DFT results

Q: What does r2SCAN+rVV10 give for orthorhombic RuZnB in Fddd?
A: The mass density is 8.10 g cm⁻³, the energy relative to competing phases is 163 meV per atom, the cohesion energy is 5.01 eV atom⁻¹ and the DOS(E_F) is 0.25 per eV per atom.

Task: estimate the r2SCAN+rVV10 result for PbSb2O6-type manganese(II) antimonate.
Answer: mass density 6.07 g cm⁻³, energy relative to competing phases 47 meV per atom and cohesion energy 4.62 eV atom⁻¹

Task: estimate the DFT (r2SCAN) result for Ti2InN MAX phase.
Answer: mass density 6.52 g cm⁻³, energy relative to competing phases -39 meV per atom, cohesion energy 5.34 eV atom⁻¹ and DOS(E_F) 0.55 per eV per atom
In the lab, Ti2InN (P63/mmc) shows a density of 6.54 g/cm³ (hexagonal, X-ray density).

Q: What does DFT (r2SCAN) give for monoclinic AgTi15N8 in Cm (without spin polarization)?
A: The mass density is 5.22 g cm⁻³, the cohesion energy is 5.93 eV atom⁻¹ and the DOS(E_F) is 0.50 per eV per atom.

Q: What does DFT (r2SCAN) give for La2Fe2Ge2N in C2/m?
A: The mass density is 6.86 g cm⁻³, the energy relative to competing phases is 4 meV per atom, the cohesion energy is 5.03 eV atom⁻¹ and the DOS(E_F) is 0.38 per eV per atom.

Q: What does DFT (r2SCAN) give for monoclinic Ti47AuIn16 in Cm?
A: The mass density is 6.08 g cm⁻³, the cohesion energy is 4.29 eV atom⁻¹ and the DOS(E_F) is 0.595 per eV per atom.

Q: What does DFT (LDA) give for hexagonal ScWSi in P-62m?
A: The mass density is 8.91 g cm⁻³, the energy relative to competing phases is 173 meV per atom and the DOS(E_F) is 0.79 per eV per atom.

Q: What does DFT (r2SCAN) give for orthorhombic Mg10Ga4H in I222 (without spin polarization)?
A: The mass density is 3.05 g cm⁻³, the cohesion energy is 2.15 eV atom⁻¹ and the DOS(E_F) is 0.257 per eV per atom.

Task: estimate the DFT (r2SCAN) result for Ag2CuPS4 in Pmn21.
Answer: mass density 4.58 g cm⁻³, energy relative to competing phases 19 meV per atom and cohesion energy 3.39 eV atom⁻¹

Task: estimate the DFT (r2SCAN) result for 15R-zinc monosulfide in R3m.
Answer: mass density 4.13 g cm⁻³, energy relative to competing phases -597 meV per atom and cohesion energy 3.19 eV atom⁻¹
When ZnS (zinc blende, F-43m) is measured, the cohesive energy is 609 kJ/mol. When ZnS (α, P63mc) is measured, the density is 3.98 g/cm³ (300 K).

Task: estimate the r2SCANh result for tetragonal TaBe8Sn7As16 in I-4.
Answer: mass density 5.38 g cm⁻³ and energy relative to competing phases 68 meV per atom

Q: What does DFT (r2SCAN) give for LiTi3Rh4 in R-3m?
A: The mass density is 8.26 g cm⁻³, the energy relative to competing phases is 8 meV per atom, the cohesion energy is 5.46 eV atom⁻¹ and the DOS(E_F) is 0.73 per eV per atom.